Simulation summary

Ca2InGaN2 in P4mm; r2SCAN; computed energy gap 0.00 eV
Cd3Pb2Sn3S8 in Pmm2; r2SCAN; average nearest-neighbor distance around Cd (CN = 6) 2.838 angstrom
BaPd5 in P6/mmm; r2SCAN; electronic DOS in a window of about ±0.4 eV centered on the Fermi energy 0.833 states/eV per atom
LaFeCoB2 in I-4m2, neutral Fe-on-Co antisite defect (FeCo), 25-atom cell; HSE06; electronic DOS in a window of about ±0.4 eV centered on the Fermi energy 0.367 states/eV per atom
SrRh2Bi2 in P2_1/m, (0 1 0) facet, 7.1 Å film; MS0; electronic DOS in a window of about ±0.2 eV centered on the Fermi energy 0.653 states/eV per atom
Pd3Se in I-4, (1 1 0) facet, 14.3 Å film; PBEsol; average nearest-neighbor distance 2.455 angstrom; extent of the slab's atomic coordinates along the surface normal 13.47 angstrom; separation of the closest pair of atoms 2.359 angstrom
YTlSSe in P63mc; LDA; computed largest gap near EF 1.212 eV; computed ε(lowest unoccupied) − ε(highest occupied) 1.212 eV
Na8Ca4Ge4ICl23 in P1; HSE06; computed largest gap near EF 4.700 eV; computed ε(lowest unoccupied) − ε(highest occupied) 4.700 eV
Ca2Pd6Sb3 in P-62m, (10-10) facet, 19.7 Å film; v2-sregTM (remark: doubtful); electronic DOS in a window of about ±0.2 eV centered on the Fermi energy 0.377 states/eV per atom
LaO2 in C2/m, (0 1 0) facet, 8.2 Å film; LDA; ionization potential 3.80 eV
scheelite-type SrMoO4, Co substitutional on Mo (CoMo), 12.5% Co; r2SCAN+rVV10 (remark: doubtful: the run may have ended in a false, metastable or unconverged electronic or spin state); computed largest gap near EF 1.182 eV; computed ε(lowest unoccupied) − ε(highest occupied) 0.000 eV
LaRhP in I41md; HISS; electronic DOS in a window of about ±0.4 eV centered on the Fermi energy 0.375 states/eV per atom
Ti3IrPdIn3 in P-6, Mo substitutional on Ti (MoTi), 1 in 9; LDA (remark: doubtful: it includes the strain energy of another functional's geometry); substitution energy E_sub 1.52 eV
zinc-blende MgSe in F-43m, Cr substitutional on Mg (CrMg), 3.7% Cr; PBEsol; net spin magnetic moment per cell 4.001 μ_B; largest single-site spin moment (m_max) 3.505 μ_B
TiTaNb2N4 in P4mm, (1 1 0) facet, 4.3 Å film; r2SCAN+D3(BJ)-ATM; vacuum work function 2.84 eV
TaW7 in Pm-3; PBEsol; electronic DOS in a window of about ±0.4 eV centered on the Fermi energy 0.545 states/eV per atom; Voigt–Reuss–Hill shear modulus 126.7 GPa; modulus of elasticity (Hill average) 333.4 GPa; elastic stiffness c11 600.6 GPa; elastic stiffness c12 152.0 GPa; elastic stiffness c44 84.73 GPa
Ti23PbAu8 in I-4m2; r2SCAN; a 10.20 angstrom; lattice parameter c 10.29 angstrom
Ti6CrMn3Ir2 in Amm2; r2SCAN; volume 14.0 A^3/atom
NaIBr2 in P6_3/mmc, Te substitutional on Br (TeBr), 1 in 16; EV93; computed largest gap near EF 0.987 eV; computed ε(lowest unoccupied) − ε(highest occupied) 0.000 eV
As4O2Se3S in Cm; rev-vdW-DF2; computed energy gap 0.72 eV
Sr2LaRh in R3m; PET-OMAD-S (machine-learned potential); volume 39.0 A^3/atom
HfCl2Br2 in P2/c, Bi substitutional on Hf (BiHf), 1 in 6; rVV10 (remark: doubtful); substitution energy E_sub 5.18 eV
Sr3In2As4 in C2/m, neutral Sr vacancy (VSr) (5-fold site), 27-atom cell; optPBE-vdW (remark: doubtful); net spin magnetic moment per cell 0.219 μ_B; largest single-site spin moment (m_max) 0.036 μ_B
Ti3Zr2C2N3 in C2/m; TASK; electronic DOS in a window of about ±0.2 eV centered on the Fermi energy 0.305 states/eV per atom